DFT results

CH$_2$CH* dissociation to CH$_2$* + CH* on Si-terminated WSi$_2$(112) (tetragonal phase)
functional: optB88-vdW//rev-vdW-DF2
remark: not checked against measurements; the surface itself rearranges
reaction energy (each species adsorbed separately): -0.34 eV

amorphous SiBCN with 8% H (modelled as Si28B24N54C8H10), reaction B-C + H2 → B-H + H-C of one molecule with one B-C bond, mean over 3 typical bonds
functional: r2SCAN+rVV10
remark: barely checked against measurements; the glass is a bond-switching model; this glass's gap and easiest reactions may be those of defects; probably about 0.2 eV too low, to judge by coupled cluster on molecules
transition-state energy (relative to the free gas and the empty glass): 2.03 eV
activation barrier (from the molecule's lowest state beside the bond): 2.00 eV

TiCl$_4$* + Al* -> TiCl$_3$* + AlCl* step on the Al-terminated Al$_3$Ti(110) slab
functional: optB88-vdW//rev-vdW-DF2
remark: this method puts whole depositions too far uphill
reaction energy (each species adsorbed separately): 0.12 eV

diamond cubic Si in Fd-3m, Hf on Si's site, neutral, Hf relaxed off the site
functional: HSE06 (partly with r2SCAN force constants) + T-matrix and Boltzmann transport
remark: the same calculation in r2SCAN missed its lab check; from a small supercell, whose images affect the defect strongly
threshold defect concentration (lowering the lattice thermal conductivity at 300 K by 10%): 9.8e+17 cm⁻³
threshold defect concentration (lowering the lattice thermal conductivity at 300 K by 50%): 2.1e+19 cm⁻³

amorphous SiO$_2$ with 4.1 OH/nm², reaction Ru(C6H6)(chd) → Ru(C6H6)* + chd (Ru(C6H6)(chd) = (benzene)(1,3-cyclohexadiene)ruthenium) at a full inhibitor layer of acetic acid (bound by AcOH + OH* → C2H3O2* + H2O; 3.4 per nm²), less one molecule per cell,, cell footprint 1.45 nm², gas pressure set to 10 Pa
functional: transition-state theory on optB88-vdW//r2SCAN+rVV10
remark: not checked against measurements; from a constrained structure, not a true saddle; one patch of a glass that a learned potential made; the constraint may raise the top; the slab has a lower form; the true top may be higher; with estimated vibrations
log10 of the rate constant of the reaction from the adsorbed state in s⁻¹ (250 °C): -13.8

amorphous indium gallium zinc oxide with an atomic ratio of In:Ga:Zn = 1:2:1, H atom (of a hydroxyl; nearest O at 0.967 and 2.58 Å; its O has Zn at 1.99 Å (which has 4 O), Zn at 2.03 Å (4 O), Zn at 2.09 Å (4 O)) at interstitial H (charge +1; as a hydroxyl; nearest metals Zn at 2.5 Å, Zn at 2.5 Å, Zn at 2.5 Å, Ga at 3.2 Å and Ga at 3.2 Å)
functional: DFT-r2SCAN
remark: such values missed their lab check, which had only other elements; a learned potential made the glass
quadrupole coupling C_Q of ²H: 0.299 MHz
field-gradient asymmetry η: 0.01

(Al, Ta) co-doped monoclinic HfO$_2$ (P21/c) with 6.25% Al and 6.25% Ta on the cation sites, -2% biaxial strain relative to the polar phase's (001) plane, lowest-energy orientation for this phase, one Hf$_{28}$Al$_2$Ta$_2$O$_{64}$ SQS cell
functional: DFT (LDA)
remark: not checked against measurements
shortest edge of the pseudocubic cell: 4.842 Å
middle edge of the pseudocubic cell: 5.075 Å
longest edge of the pseudocubic cell: 5.269 Å

the aqueous cleavage of the Ge-H bond of GeH(SiH3)F-H (a cluster model of SiGe) by OH⁻, 3 further explicit waters, etchant at 1 mol/L, associative path
functional: ωB97M-V/SMD//B3LYP-D4
remark: this method missed its lab check
electronic energy of the reactant complex relative to the separated reactants: -25.3 kJ/mol
electronic energy of the first intermediate relative to the separated reactants (adduct): -79.2 kJ/mol
electronic energy of the second intermediate relative to the separated reactants (with the bond broken and a new group on the center): 28.0 kJ/mol
electronic energy of the third transition state relative to the separated reactants (H transfer): 38.1 kJ/mol
electronic energy of the product complex relative to the separated reactants: -72.6 kJ/mol

the gas-phase dissociative ionization e⁻ + SiCl2BrI → SiCl2Br⁺ + I + 2 e⁻
functional: ωB97M-V//ωB97X-D3(BJ)
remark: not checked against measurements
thermochemical threshold energy at 0 K: 10.70 eV

splitting of chemisorbed CH$_2$ into adsorbed CH and a hydrogen adatom on Si-terminated Mo$_5$Si$_3$(110)
functional: rev-vdW-DF2
remark: not checked against measurements
reaction energy (each species adsorbed separately): -0.20 eV

a-In-Ga-O (cation ratio In:Ga = 3:1), In atom (bonded to 6 O at 2.09 to 2.30 Å), defect-free, melt-quenched sample 2
functional: LAK on r2SCAN geometries
remark: such values missed their lab check, which had only other elements; a learned potential made the glass
quadrupole coupling C_Q of ¹¹⁵In: 242 MHz

the reaction CH2CH* → CH2* + CH* on Si-terminated C54-TiSi2(111)
functional: harmonic transition-state theory on optB88-vdW//rev-vdW-DF2
remark: the same calculation in rev-vdW-DF2 missed its lab check on barriers
log10 of the forward rate constant in s⁻¹ (200 °C): 2.4
log10 of the forward rate constant in s⁻¹ (300 °C): 4.3
log10 of the forward rate constant in s⁻¹ (400 °C): 5.6
log10 of the backward rate constant in s⁻¹ (300 °C, per site at unit coverages): 5.7

Ge (germanium), Co$_{\mathrm{Ge}}$ defect, energetically preferred configuration in each charge state
functional: DD-r2SCAN
relaxation volume (charge 0): -5.6 Å³
slope of the formation energy with tensile biaxial strain in the (001) plane (charge 0, minimum over orientations): -2 meV/%
slope of the formation energy with tensile biaxial strain in the (001) plane (charge 0, maximum over orientations): 106 meV/%
slope of the formation energy with tensile strain under uniaxial stress along [110] (charge 0, minimum over orientations): -1 meV/%
slope of the formation energy with tensile strain under uniaxial stress along [110] (charge 0, maximum over orientations): 52 meV/%

gas-phase dissociative electron attachment e⁻ + HfCp2(NH2)2 → HfCp(NH2)2 + Cp⁻
functional: B2GP-PLYP-D3(BJ)//ωB97X-D3(BJ)
remark: not checked against measurements
thermochemical threshold energy at 0 K: 2.31 eV

polar orthorhombic (Pca21) Hf$_{0.5}$Zr$_{0.5}$O$_2$ with Lu on 12.5% of the cation sites and compensating vacancies on 3.12% of the O sites, fully relaxed Hf$_{14}$Zr$_{14}$Lu$_4$O$_{62}$ supercell, one special quasi-random structure
functional: r2SCAN+rVV10
mean Bader charge of Lu: 2.22 e
mean Bader charge of Hf: 2.72 e
mean Bader charge of Zr: 2.68 e
mean Bader charge of O: -1.36 e

reaction Ir(acac)(CO)2* → Ir(CH3C(O)CC(CH3)O)(CO)2* + H* on Ir(111) precovered with 5.6 CO per nm², 1.61 nm² cell, acac: acetylacetonate
functional: RPBE//rev-vdW-DF2
remark: the clean surface's cell may differ in width
energy of the transition state less that on the clean surface, both relative to the gas: 1.99 eV